Simulation summary

## lead selenite, 2D sheet
WC results
harmonic average of the effective mass of holes over crystal directions: 0.840 mₑ